Relaxed structures from a DFT study of a Si dangling bond (backed by three Si) near the interface of HfO2 on Si(001)

They can include metastable forms and reference structures, such as a clean host or a free molecule. Learned potentials proposed many of the starting structures, and made any amorphous part.

A reaction's end (H5Hf39O90SSi104, net moment 1 μB), relaxed in HSE06:
239
Lattice="10.8885 0 0 0 10.8885 0 -0.3885 -0.5417 31.6355" pbc="T T T"
O 6.499 9.615 0.008
O 1.39 9.4 0.222
O 1.22 4.266 0.311
Si 7.642 8.435 0.427
Si 0.183 10.493 0.398
Si 5.366 10.743 0.456
Si 2.394 3.15 0.57
Si 0.004 5.312 0.661
Si 5.777 5.084 0.754
Si 2.423 8.256 0.76
Si 7.349 3.307 0.933
Si 1.21 1.377 1.669
Si 9.339 9.527 1.715
Si 6.523 1.367 1.884
Si 9.301 4.132 1.943
Si 6.681 6.872 1.936
Si 3.938 9.564 1.929
Si 3.954 4.175 1.959
Si 1.143 6.814 2.038
Si 8.026 0.032 3.134
Si 10.714 2.675 3.144
Si 2.537 0.091 3.182
Si 10.623 8.221 3.243
Si 5.215 2.73 3.298
Si 2.581 5.496 3.32
Si 8.044 5.553 3.323
Si 5.283 8.193 3.276
Si 1.159 9.592 4.539
Si 3.864 1.377 4.641
Si 9.354 1.372 4.552
Si 1.18 4.063 4.552
Si 6.63 4.126 4.587
Si 6.674 9.577 4.558
Si 3.912 6.862 4.657
Si 9.375 6.874 4.69
Si 5.284 0.017 5.929
Si 10.694 0.025 5.936
Si 7.996 2.743 5.917
Si 10.748 5.449 5.943
Si 2.511 8.226 5.938
Si 2.516 2.747 5.972
Si 5.268 5.466 5.972
Si 7.982 8.229 5.979
Si 1.158 1.38 7.305
Si 6.633 1.383 7.298
Si 3.896 4.104 7.326
Si 9.361 4.099 7.278
Si 1.196 6.823 7.316
Si 6.628 6.844 7.307
Si 3.907 9.553 7.283
Si 9.35 9.563 7.332
Si 2.543 0.021 8.626
Si 8.006 5.471 8.622
Si 7.979 0.024 8.684
Si 5.266 2.731 8.666
Si 10.701 2.746 8.655
Si 2.548 5.466 8.693
Si 5.244 8.181 8.651
Si 10.703 8.175 8.669
Si 3.879 1.361 10.011
Si 9.354 1.394 10.019
Si 1.171 4.085 10.036
Si 6.651 4.123 9.979
Si 3.926 6.818 10.042
Si 9.347 6.796 10.026
Si 1.207 9.541 9.991
Si 6.592 9.532 10.022
Si 10.747 0.027 11.334
Si 8.007 2.787 11.345
Si 5.214 -0.002 11.379
Si 2.53 2.71 11.39
Si 5.295 5.433 11.374
Si 10.71 5.444 11.404
Si 7.931 8.123 11.356
Si 2.55 8.186 11.366
Si 6.572 1.459 12.618
Si 9.344 9.524 12.577
Si 3.927 4.062 12.715
Si 1.233 6.799 12.72
Si 1.183 1.353 12.787
Si 9.356 4.09 12.79
Si 6.613 6.76 12.801
Si 3.871 9.515 12.785
Si 7.975 0.071 13.795
Si 10.674 8.17 13.944
Si 5.256 2.72 14.118
Si 2.635 5.437 14.084
Si 5.203 8.107 14.132
Si 2.527 -0.006 14.182
Si -0.139 2.75 14.16
Si 7.983 5.396 14.194
Si 6.67 9.615 15.134
Si 9.231 1.337 15.289
Si 9.459 6.786 15.398
Si 1.105 9.434 15.412
Si 3.952 1.323 15.546
Si 1.305 4.111 15.501
Si 6.583 4.042 15.586
Si 3.912 6.737 15.624
Si 8.095 8.358 16.412
Si 10.309 -0.281 16.541
Si 1.97 7.629 16.635
Si 5.538 0.001 16.731
Si 0.325 5.877 16.701
Si 7.665 2.307 16.76
Si 2.903 2.975 16.876
Si 5.134 5.213 17.088
O 9.159 9.498 17.18
O 6.619 1.128 17.297
O 6.956 7.671 17.302
O 4.022 4.029 17.548
O 4.989 9.913 17.944
O 10.579 0.415 18.008
H 8.358 2.847 17.955
H 2.161 8.062 18.036
O -0.033 5.412 18.204
O 2.346 2.323 18.267
O 5.733 5.756 18.514
Hf 5.981 7.985 19.03
Hf 9.222 10.212 19.295
Hf 0.995 1.379 19.439
O 7.73 8.944 19.397
O 1.676 10.285 19.517
O 3.912 7.884 19.558
Hf 3.68 9.987 19.688
O 10.567 2.814 19.77
O 8.574 6.118 19.843
O 8.072 0.868 19.885
O 4.316 1.052 19.942
Hf 10.11 4.83 19.945
O 5.964 2.993 20.04
Hf 3.929 3.159 20.193
O 10.118 8.727 20.282
Hf 6.832 4.937 20.447
O 2.479 4.55 20.475
O 8.502 3.748 20.64
O 5.499 9.72 20.599
O 6.524 7.106 20.74
O 10.487 0.358 20.759
Hf 6.233 0.899 20.771
O 2.08 1.961 21.046
O 4.813 5.045 21.039
Hf 3.333 6.605 21.117
Hf 8.394 7.826 21.165
Hf 9.208 1.985 21.365
O 0.337 5.243 21.527
Hf 0.853 9.549 21.452
O 1.513 7.616 21.557
O 2.94 10.048 21.61
O 7.644 9.833 21.874
O 7.316 1.91 22.192
O 4.026 2.873 22.222
Hf 1.66 3.787 22.273
O 4.42 7.654 22.309
O 9.135 6.315 22.412
O -0.223 2.791 22.547
O 6.896 4.898 22.495
O 5.242 0.446 22.633
Hf 3.197 0.838 22.718
Hf 5.72 9.079 22.731
O 10.185 8.695 22.822
O 3.028 5.436 22.905
Hf 0.154 6.729 22.985
O 1.077 -0.279 23.243
Hf 4.998 4.52 23.198
O 7.426 7.924 23.247
O 9.234 0.73 23.391
O 2.041 2.222 23.658
Hf 8.631 9.716 23.712
O 0.868 5.014 24.047
Hf 7.845 5.967 24.018
Hf 0.213 1.444 24.065
Hf 6.789 1.455 24.105
O 1.626 7.709 24.322
O 5.891 3.188 24.405
O 6.701 10.326 24.391
O 3.309 -0.282 24.479
O 5.747 5.954 24.512
O 4.997 8.558 24.742
O 9.937 6.601 24.836
Hf 2.607 5.983 24.924
O 3.655 4.242 25.023
O 8.549 4.367 25.226
Hf 1.673 9.546 25.247
O 0.275 2.82 25.528
O 5.175 1.266 25.606
O 8.88 9.556 25.699
O 0.73 0.353 25.768
O 7.995 1.48 25.77
Hf 10.522 4.753 25.779
O 7.663 6.996 25.842
Hf 4.788 10.226 25.888
Hf 5.69 7.219 26.093
Hf 4.436 2.99 26.286
O 1.419 5.627 26.523
O 3.666 6.803 26.463
Hf 9.423 7.697 26.577
O 0.361 8.655 26.723
O 3.067 9.453 26.773
Hf 7.835 3.254 26.898
O 5.956 4.131 26.909
O 6.254 9.169 27.031
Hf 8.031 -0.184 27.29
Hf 0.558 1.783 27.322
O 2.612 2.635 27.288
O 9.818 3.325 27.372
O 9.913 5.918 27.525
O 4.518 0.266 27.945
O 9.855 0.451 27.864
O 7.145 1.658 28.045
Hf 2.338 6.599 28.097
O 6.138 6.704 28.11
O 8.919 8.852 28.2
O 1.462 0.156 28.53
O 3.724 5.25 28.629
O 7.829 4.32 28.736
Hf -0.032 9.649 28.657
Hf 3.151 9.874 28.8
O 4.785 2.916 28.856
Hf 5.865 4.86 28.903
O 0.671 2.913 29.019
O 1.682 8.397 28.982
Hf 2.61 3.562 29.127
Hf 10.137 4.535 29.086
O 6.979 -0.482 29.18
O 1.263 5.285 29.167
Hf 6.409 8.447 29.172
Hf 5.647 1.112 29.271
O 4.438 8.44 29.273
H 9.418 1.359 29.534
O 7.489 7.39 30.546
O 10.254 10.135 30.492
S 9.439 2.234 30.557
O 4.448 -0.025 30.665
H 8.086 2.281 30.697
O 2.778 2.466 30.791
O 5.357 4.935 30.823
O 9.886 5.31 30.911
H 2.682 7.015 31.252

A reaction's end (H5Hf39O90SSi104, net moment 1 μB), relaxed in HSE06:
239
Lattice="10.8885 0 0 0 10.8885 0 -0.3885 -0.5417 31.6355" pbc="T T T"
O 1.394 9.389 0.215
O 1.227 4.2 0.326
Si 7.677 8.435 0.392
Si 0.197 10.49 0.406
Si 5.381 10.732 0.441
Si 2.424 3.103 0.545
Si 7.476 3.063 0.591
Si 5.905 5.043 0.728
Si 0.003 5.232 0.665
Si 2.431 8.238 0.731
Si 1.241 1.35 1.676
Si 9.367 9.504 1.713
Si 6.582 1.332 1.87
Si 4.04 4.106 1.909
Si 6.745 6.855 1.913
Si 3.959 9.53 1.906
Si 9.338 4.135 2.034
Si 1.171 6.769 2.003
Si 8.057 -0.003 3.136
Si 2.567 0.051 3.177
Si 10.749 2.637 3.162
Si 5.307 8.155 3.249
Si 10.655 8.175 3.222
Si 5.264 2.672 3.284
Si 2.641 5.452 3.267
Si 8.048 5.538 3.355
Si 1.235 4.039 4.538
Si 6.701 9.536 4.545
Si 1.184 9.552 4.528
Si 3.903 1.339 4.627
Si 9.385 1.331 4.559
Si 6.644 4.083 4.592
Si 3.942 6.822 4.633
Si 9.415 6.847 4.693
Si 5.313 -0.022 5.92
Si 10.724 -0.016 5.935
Si 8.027 2.709 5.916
Si 10.79 5.417 5.933
Si 2.539 8.186 5.921
Si 2.556 2.711 5.961
Si 5.287 5.432 5.968
Si 8.009 8.197 5.974
Si 1.189 1.349 7.294
Si 6.659 1.349 7.292
Si 3.92 4.073 7.325
Si 9.394 4.069 7.269
Si 1.225 6.794 7.311
Si 6.653 6.81 7.3
Si 3.932 9.516 7.272
Si 9.375 9.532 7.332
Si 2.569 -0.012 8.617
Si 10.73 2.714 8.647
Si 8.034 5.44 8.613
Si 5.269 8.149 8.644
Si 8.003 -0.006 8.682
Si 5.292 2.699 8.66
Si 2.571 5.435 8.691
Si 10.728 8.143 8.665
Si 3.9 1.332 10.005
Si 9.377 1.368 10.014
Si 1.191 4.058 10.033
Si 6.675 4.095 9.972
Si 3.948 6.791 10.038
Si 9.368 6.768 10.021
Si 1.228 9.515 9.985
Si 6.612 9.504 10.018
Si -0.121 0.001 11.331
Si 8.027 2.761 11.341
Si 5.234 -0.028 11.376
Si 2.551 2.683 11.385
Si 5.316 5.406 11.37
Si 10.729 5.418 11.4
Si 7.952 8.097 11.351
Si 2.571 8.161 11.361
Si 6.588 1.436 12.615
Si 9.36 9.501 12.573
Si 3.944 4.038 12.71
Si 1.248 6.778 12.716
Si 1.2 1.331 12.784
Si 9.371 4.068 12.787
Si 6.631 6.737 12.797
Si 3.887 9.493 12.782
Si 7.989 0.047 13.793
Si 10.689 8.152 13.943
Si 5.273 2.699 14.117
Si 2.648 5.415 14.077
Si 5.22 8.086 14.127
Si 2.543 -0.028 14.181
Si -0.124 2.729 14.155
Si 7.998 5.375 14.193
Si 6.679 9.597 15.137
Si 9.242 1.319 15.284
Si 9.468 6.773 15.396
Si 1.117 9.418 15.413
Si 3.963 1.308 15.544
Si 1.312 4.096 15.496
Si 6.592 4.027 15.587
Si 3.922 6.719 15.615
Si 8.106 8.345 16.418
Si 10.32 10.596 16.545
Si 1.982 7.612 16.631
Si 5.545 -0.013 16.733
Si 0.332 5.864 16.7
Si 7.677 2.292 16.757
Si 2.906 2.961 16.87
Si 5.136 5.201 17.086
O 9.171 9.485 17.183
O 6.632 1.111 17.292
O 6.97 7.661 17.311
O 4.022 4.019 17.535
H 8.374 2.829 17.949
O 4.993 9.904 17.949
O 10.581 0.415 18.007
H 2.181 8.041 18.031
O -0.035 5.411 18.203
O 2.334 2.313 18.254
O 5.722 5.755 18.51
Hf 5.968 7.992 19.024
Hf 9.219 10.224 19.295
Hf 0.99 1.392 19.445
O 7.713 8.967 19.399
O 1.668 10.294 19.528
O 3.902 7.89 19.568
Hf 3.672 9.998 19.7
O 10.565 2.83 19.774
O 8.57 6.136 19.849
O 8.071 0.882 19.88
O 4.321 1.06 19.938
O 5.961 3.007 20.044
Hf 10.104 4.847 19.952
Hf 3.933 3.165 20.225
O 10.101 8.743 20.296
O 2.474 4.557 20.488
Hf 6.821 4.946 20.451
O 8.497 3.766 20.645
O 5.482 9.724 20.612
O 6.51 7.112 20.727
O 10.48 0.373 20.758
Hf 6.235 0.886 20.775
O 2.081 1.973 21.053
O 4.805 5.053 21.055
Hf 3.331 6.616 21.136
Hf 8.371 7.842 21.163
Hf 9.201 1.998 21.369
O 0.328 5.272 21.533
Hf 0.845 9.572 21.465
O 1.509 7.639 21.574
O 2.935 10.067 21.621
O 7.61 9.881 21.881
O 7.304 1.92 22.185
O 4.032 2.876 22.248
Hf 1.643 3.809 22.28
O 4.412 7.671 22.322
O 9.125 6.351 22.417
O -0.235 2.815 22.548
O 6.887 4.933 22.497
O 5.224 0.459 22.644
Hf 3.174 0.857 22.74
O 10.179 8.731 22.84
Hf 5.692 9.112 22.755
O 3.024 5.438 22.928
Hf 0.145 6.762 22.996
O 1.073 -0.244 23.244
Hf 5.002 4.527 23.227
O 7.407 7.959 23.237
O 9.234 0.75 23.374
O 2.021 2.254 23.669
Hf 8.612 9.75 23.707
Hf 7.825 6.007 24.014
Hf 0.197 1.472 24.078
Hf 6.752 1.479 24.09
O 0.851 5.039 24.053
O 1.618 7.725 24.345
O 5.963 3.24 24.41
O 6.678 10.349 24.416
O 3.281 -0.26 24.497
O 5.718 5.996 24.508
O 9.918 6.641 24.839
O 4.962 8.595 24.763
Hf 2.6 5.987 24.943
O 3.654 4.244 25.08
O 8.535 4.415 25.207
Hf 1.645 9.569 25.268
O 0.23 2.846 25.537
O 5.111 1.322 25.59
O 7.986 1.507 25.74
O 8.865 9.595 25.695
O 0.698 0.383 25.783
Hf 10.502 4.788 25.772
O 7.634 7.037 25.837
Hf 4.751 10.27 25.911
Hf 5.66 7.252 26.096
Hf 4.37 2.99 26.396
O 1.394 5.654 26.532
O 3.647 6.814 26.488
Hf 9.391 7.744 26.573
O 0.332 8.684 26.742
Hf 7.778 3.289 26.834
O 3.035 9.469 26.787
O 5.921 4.197 26.882
O 6.229 9.21 27.046
Hf 7.997 -0.139 27.273
O 2.485 2.693 27.319
Hf 0.465 1.811 27.355
O 9.753 3.362 27.354
O 9.877 5.96 27.514
O 4.449 0.314 27.942
O 9.802 0.478 27.868
O 7.055 1.696 27.971
Hf 2.299 6.649 28.11
O 6.113 6.741 28.116
O 8.872 8.887 28.201
O 1.419 0.197 28.539
O 4.695 2.962 28.712
O 7.8 4.34 28.712
O 3.656 5.301 28.71
Hf -0.071 9.697 28.662
Hf 3.124 9.917 28.823
Hf 5.83 4.892 28.861
Hf 10.046 4.583 29.041
O 1.649 8.439 28.999
O 0.523 2.958 29.077
Hf 2.488 3.615 29.135
O 6.946 -0.418 29.186
O 1.176 5.339 29.156
Hf 6.396 8.495 29.17
Hf 5.621 1.182 29.268
O 4.421 8.477 29.257
H 8.432 0.902 30.426
O 7.523 7.409 30.508
O 10.24 10.156 30.513
O 4.428 -0.035 30.666
O 2.761 2.452 30.737
O 5.427 4.894 30.81
O 9.817 5.174 30.932
S 8.848 2.028 31.044
H 6.049 2.278 31.025
H 2.684 7.01 31.213
O 6.12 9.053 31.61
